Computed values

Q: What does rSCAN give for hcp Zr?
A: The electronic density of states near the Fermi level (within about 0.2 eV) is 0.840 states/eV per atom.

Q: What does HSEsol give for BaO6SrTi2 [P4/mmm, no. 123] (P4/mmm order with 33% unlike pairs)?
A: The theoretical band-gap energy is 3.15 eV.
In the lab, Ba0.5Sr0.5TiO3 (alloy, Pm-3m) shows an optical gap of 3.96 eV (film).

Q: What does PBEsol+D3 give for I5Pb2Rb [I4/mcm, no. 140] (at 2 GPa)?
A: The theoretical minimum direct energy gap is 1.781 eV.

Task: estimate the PBEsol result for As2GaIn2P [Immm, no. 71] (at 4 GPa).
Answer: average volume per atom 19.7 A^3/atom

Task: estimate the PBE+D3(BJ) result for Sc2Se2Te [R3m, no. 160] (-0.5% biaxial strain in the (0001) plane) (remark: doubtful: the gap is so narrow that the bands may be crossed or inverted).
Answer: theoretical band-gap energy 0.10 eV

Q: What does PW91 give for distorted antiperovskite AsCa3N?
A: The electron band mass is 0.33 m_e.

Q: What does r2SCAN give for rock-salt CTi (remark: without LO-TO splitting)?
A: The top zone-centre optical mode is 511 1/cm.

Q: What does PBE give for CaFeSi [P63/mmc]?
A: The largest local spin magnetic moment μ_spin is 1.270 μ_B.